compound	theory	ΔE_vac on adding the sheet [eV]
monolayer HfS2 on IrTe2	r²SCAN+rVV10	0.197